According to r2SCAN, lanthanum iron copper carbide (La2FeCuC) (space group P4/mmm, No. 123) has a CIELAB lightness of 76, a redness (a*) of -3, a CIELAB b* of 1 and a C*_ab of 4.
At the r2SCAN level, thorium rhodium boride (ThRh4B4) (space group P4_2/nmc, No. 137) shows a CIELAB lightness of 75, a redness (a*) of 0.00, a CIELAB b* of 1 and a C*_ab of 1.
According to r2SCAN, the Ba-Cu-Zn compound Ba3Cu9Zn2 (space group Immm, No. 71) has a CIELAB lightness of 80, a redness (a*) of 2, a CIELAB b* of 6 and a C*_ab of 6.
According to r2SCAN, scandium aluminum carbide (Sc5Al3C4) (space group P4/mbm, No. 127) has a CIELAB lightness of 72, a redness (a*) of -2, a CIELAB b* of 0.00 and a C*_ab of 2.
According to r2SCAN, La2RuZn2 (space group C2/m) has a CIELAB lightness of 81, a redness (a*) of 0.00, a CIELAB b* of 2 and a C*_ab of 2.
At the r2SCAN level, lanthanum iron zinc nitride (La2FeZnN) (space group P4/mmm, No. 123) shows a CIELAB lightness of 77, a redness (a*) of 0.00, a CIELAB b* of -2 and a C*_ab of 2.
At the r2SCAN level, YIrAl4Si2 (space group P4/mmm) shows a CIELAB lightness of 79, a redness (a*) of -1, a CIELAB b* of 5 and a C*_ab of 5.
At the r2SCAN level, the Ca-Sc-Ga compound Ca3ScGa4 (space group P4/mmm, No. 123) shows a CIELAB lightness of 81, a redness (a*) of -2, a CIELAB b* of 2 and a C*_ab of 3.
At the r2SCAN level, Cu8Ge2Si (space group Immm, No. 71) shows a CIELAB lightness of 73, a redness (a*) of 4, a CIELAB b* of 0.00 and a C*_ab of 4.
At the r2SCAN level, Sc5Ni4Al (space group P4/mmm) shows a CIELAB lightness of 69, a redness (a*) of 2, a CIELAB b* of 0.00 and a C*_ab of 2.
According to r2SCAN, Ca3Ag8 (space group C2/m) has a CIELAB lightness of 89, a redness (a*) of -2, a CIELAB b* of 2 and a C*_ab of 3.
At the r2SCAN level, RuCuAl2 (space group Cmme) shows a CIELAB lightness of 71, a redness (a*) of 0.00, a CIELAB b* of 0.00 and a C*_ab of 0.00.
According to r2SCAN, the Ti-Rh-Zn compound TiRh2Zn (space group P4/mmm, No. 123) has a CIELAB lightness of 80, a redness (a*) of 0.00, a CIELAB b* of -5 and a C*_ab of 5.
According to r2SCAN, the Hf-Pd-Cu compound HfPd9Cu2 (space group P4/mmm, No. 123) has a CIELAB lightness of 80, a redness (a*) of 2, a CIELAB b* of -1 and a C*_ab of 2.
At the r2SCAN level, YScZn4 (space group P6/mmm) shows a CIELAB lightness of 76, a redness (a*) of 3, a CIELAB b* of 9 and a C*_ab of 10.
According to r2SCAN, the Mg-Ni compound MgNi (space group Pm-3m, No. 221) has a CIELAB lightness of 79, a redness (a*) of 1, a CIELAB b* of 13 and a C*_ab of 13.
At the r2SCAN level, palladium silver sulfide (Pd3AgS) (space group Pma2, No. 28) shows a CIELAB lightness of 71, a redness (a*) of 2, a CIELAB b* of 2 and a C*_ab of 3.
At the r2SCAN level, Ba3Cu2Ga3 (space group C2/m) shows a CIELAB lightness of 81, a redness (a*) of -5, a CIELAB b* of 12 and a C*_ab of 13.
At the r2SCAN level, iron rhodium oxide (Fe3RhO) (space group Pm-3m, No. 221) shows a CIELAB lightness of 78, a redness (a*) of 3, a CIELAB b* of -8 and a C*_ab of 8.
At the r2SCAN level, the Ni-Cu-Zn compound Ni9Cu2Zn (space group P4/mmm, No. 123) shows a CIELAB lightness of 84, a redness (a*) of 1, a CIELAB b* of 5 and a C*_ab of 5.
According to r2SCAN+rVV10, platinum iridium telluride (Pt2IrTe6) (space group C2/m, No. 12) has a CIELAB lightness of 72, a redness (a*) of 1, a CIELAB b* of 0.00 and a C*_ab of 1.
At the r2SCAN level, strontium uranium neptunium nitride (Sr2UNpN6) (space group C2/m, No. 12) shows a CIELAB lightness of 66, a redness (a*) of -1, a CIELAB b* of 7 and a C*_ab of 7.
According to r2SCAN, the Ti-Nb-Rh compound Ti6NbRh5 (space group Immm, No. 71) has a CIELAB lightness of 82, a redness (a*) of -2, a CIELAB b* of 10 and a C*_ab of 10.
At the r2SCAN level, Y6SnSe3S2 (space group C2/m) shows a CIELAB lightness of 63, a redness (a*) of 3, a CIELAB b* of 7 and a C*_ab of 8.